First-principles data

compound  method  result
I$\bar{4}$2d CuAlS$_2$(110)/F$\bar{4}$3m CdS(110) heterointerface  r²SCAN+rVV10 with HSE06 band edges  valence-band edge of CuAlS$_2$ above that of CdS 0.885 eV; conduction-band edge of CuAlS$_2$ above that of CdS 1.91 eV
Fm$\bar{3}$m NaCl(100) on Cmcm CsCuO(010)  r²SCAN+rVV10  work of interfacial separation 0.279 J m⁻²; d$_{min}$ (film–substrate) 2.24 angstrom; interface dipole (ID) 1.73 eV